We ran r2SCAN+SOC on a (100)-oriented surface of Cu2SiTe3 (space group Imm2) (4.2 Å thick film) and found that its ionization potential (IP) is 4.74 eV.
We ran WC on a (11-20)-oriented surface of strontium copper arsenide SrCuAs (space group P6_3/mmc) (6.3 Å thick film) and found that its ionization potential (IP) is 3.39 eV.
We ran TPSS on a (11-20)-oriented surface of sodium lithium beryllium arsenide NaLiBe2As2 (space group P-3m1) (7.6 Å thick film) and found that its ionization potential (IP) is 4.47 eV.
When a (001)-oriented surface of Cu2HfS2Se (space group C2/m) (13.3 Å thick film) is calculated with PBEsol, the ionization potential (IP) is 4.47 eV.
When the (001) surface of K2Ag2GeS4 (space group Fddd) (10.4 Å film) is calculated with HSE12s, the ionization potential (IP) is 5.65 eV.
When a (110)-oriented surface of rubidium gold carbide RbAuC2 (space group P4/mmm) (6.3 Å thick film) is calculated with HSE12+SOC, the ionization potential (IP) is 5.46 eV.
We ran r2SCAN on the (110) surface of SnGe2Si2 (space group C2/m) (8.0 Å film, hydrogen-capped) and found that its ionization potential (IP) is 4.96 eV.
We ran HSE12s on a (100)-oriented surface of Ga2BN3 (space group Imm2) (4.4 Å thick film) and found that its ionization potential (IP) is 6.12 eV.
We ran PBEsol on a (010)-oriented surface of lanthanum oxide LaO2 (space group Immm) (13.2 Å thick film) and found that its ionization potential (IP) is 4.74 eV.
When a (10-11)-oriented surface of magnesium beryllium nitride MgBe2N2 (space group P-3m1) (13.6 Å thick film) is calculated with HSE06, the ionization potential (IP) is 4.61 eV.
We ran HSE06 on a (010)-oriented surface of Ge2Bi2Se5 (space group Cm) (11.5 Å thick film) and found that its ionization potential (IP) is 4.95 eV.
When a (100) film of TlHBr2 (about 7 Å thick (on the ordered crystal's own axes)) is calculated with BEEF-vdW, the ionization potential (IP) is 6.29 eV.
We ran HSE06+D3 on a 2D sheet of ZrS2Br2 (space group C2/m) (3 ML) and found that its ionization potential (IP) is 6.76 eV.
When a (11-20)-oriented surface of Cd2Zn3S2Se3 (space group R3m) (4.0 Å thick film) is calculated with r2SCAN, the ionization potential (IP) is 6.14 eV.
We ran PBEsol on a (110)-oriented surface of Cd2OS (space group Cmc2_1) (3.5 Å thick film) and found that its ionization potential (IP) is 5.87 eV.
We ran PBEsol on a (11-20)-oriented surface of Ca3SeC3 (space group P-6m2) (6.1 Å thick film) and found that its ionization potential (IP) is 3.23 eV.
We ran r2SCAN+rVV10 on a (100)-oriented surface of ordered In0.4Al0.6Sb (space group Imm2) (8.9 Å thick film) and found that its ionization potential (IP) is 5.02 eV.
We ran PBEsol on a (010) film of RbAg2Cl3 (about 8 Å thick (on the ordered crystal's own axes), with Cu for the outermost Ag) and found that its ionization potential (IP) is 4.26 eV.
We ran LDA on the (100) surface of HfO2 (space group C2/m) (10.3 Å film) and found that its ionization potential (IP) is 7.26 eV.
When a sheet of PtS2 (space group Pbca) (2 layers) is calculated with sX-LDA, the ionization potential (IP) is 6.23 eV.
Experimentally, HgSe (F-43m) has an ionisation energy of 5.8 eV (photoelectric threshold). We ran PBEsol on the (100) surface of HgSe (space group Pmmn) (8.7 Å film) and found that its ionization potential (IP) is 5.49 eV.
We ran r2SCAN on a thin film exposing the (11-20) face of scandium copper oxide ScCuO2 (ca. 10 Å thick, outermost scandium exchanged for indium) and found that its ionization potential (IP) is 4.43 eV.
When a (10-10)-oriented surface of thorium nitride fluoride (space group R-3m) (6.9 Å thick film) is calculated with r2SCAN+SOC, the ionization potential (IP) is 4.17 eV.
We ran HSEsol+SOC on the (100) surface of Ga2BAs2Sb (space group Imm2) (5.8 Å film) and found that its ionization potential (IP) is 5.49 eV.
We ran LDA+U+SOC on a sheet of UB2O6 (space group C2) (3 layers) and found that its ionization potential (IP) is 8.32 eV.
We ran PBEsol on a thin film exposing the (001) face of cesium silver chloride CsAgCl2 (ca. 11 Å thick, outermost silver exchanged for copper) and found that its ionization potential (IP) is 4.15 eV.
We ran r2SCAN on a (10-10)-oriented surface of rubidium sodium rhodium chloride Rb2NaRhCl6 (space group P-3m1) (18.0 Å thick film) and found that its ionization potential (IP) is 5.61 eV.
We ran r2SCAN on the (101) surface of scheelite-type YVO4 (space group I41/a) (9.1 Å film) and found that its ionization potential (IP) is 6.33 eV.
When a (11-20)-oriented surface of HgZn3STe3 (space group P3m1) (6.4 Å thick film) is calculated with HSE06, the ionization potential (IP) is 5.87 eV.
When a (110)-oriented surface of ordered Hf0.5Zr0.5O2 (space group I4_1/amd) (3.6 Å thick film) is calculated with HSE12s, the ionization potential (IP) is 7.06 eV.
When a (100)-oriented surface of magnesium mercury zinc telluride MgHg2Zn2Te5 (space group I-4m2) (8.9 Å thick film) is calculated with HSE06, the ionization potential (IP) is 5.53 eV.
We ran HSE06 on a (010)-oriented surface of rubidium potassium selenide RbKSe5 (space group Cm) (8.4 Å thick film) and found that its ionization potential (IP) is 4.67 eV.